Within LAK on r2SCAN geometries, an In atom (with a share of the trapped electrons; neighbours O at 2.08, 2.12, 2.12 and 2.36 Å; nearest metal Zn at 2.53 Å; 2.2 Å from the defect) at an O vacancy with one H 2.9 Å away (charge -1; as H on metal; the missing O was bonded to 2 In and 2 Ga; the metals nearest to the vacant site are Zn at 0.9 Å, In at 2.2 Å, In at 2.4 Å, Ga at 2.6 Å and Zn at 3.4 Å) in a-InGaZnO (In:Ga:Zn = 2:3:1) (remark: such values missed their lab check, which had only other elements; a learned potential made the glass; metals trap two of the electrons, and in HSE06 such forms are almost never as stable as charge +1) is found to have a nuclear quadrupole interaction constant C_Q(¹¹⁵In) of -278 MHz and an EFG tensor asymmetry of 0.32.
An In atom (bonded to 6 O; 3.83 Å from the defect) at an O vacancy (charge +2; the missing O was bonded to 4 In; nearest metals In at 2.1 Å, In at 2.2 Å, In at 2.4 Å, In at 2.6 Å and In at 3.5 Å) in amorphous ternary oxide containing indium and gallium in a mole ratio of 3 to 1 was studied in LAK on r2SCAN geometries (remark: such values missed their lab check, which had only other elements; a learned potential made the glass; the structure isn't a minimum in HSE06), where its nuclear quadrupole interaction constant C_Q(¹¹⁵In) equals 298 MHz.
Within LAK on r2SCAN geometries, an In atom (bonded to 6 O; to 7 O without the defect; 2.39 Å from the defect) at an O vacancy (charge +2; the missing O was bonded to 1 In and 2 Ga; nearest metals In at 2.4 Å, Ga at 2.4 Å, Zn at 2.7 Å, Zn at 2.8 Å and Zn at 3.0 Å) in a-InGaZnO (In:Ga:Zn = 1:2:1) (remark: such values missed their lab check, which had only other elements; a learned potential made the glass) is found to have a nuclear quadrupole interaction constant C_Q(¹¹⁵In) of -187 MHz.
Within LAK on r2SCAN geometries, an In atom (bonded to 6 O; 3.98 Å from the defect) at an O vacancy with one H 3.4 Å away (charge -1; as H on metal; the missing O was bonded to 3 In and 1 Ga; the metals nearest to the vacant site are Ga at 1.5 Å, Zn at 1.9 Å, Ga at 2.2 Å, Zn at 3.2 Å and Ga at 3.3 Å) in amorphous InGaZnO₄ (remark: such values missed their lab check, which had only other elements; a learned potential made the glass; metals trap two of the electrons, and in HSE06 such forms are almost never as stable as charge +1; the sign means little, as η is near 1) is found to have a nuclear quadrupole interaction constant C_Q(¹¹⁵In) of 142 MHz.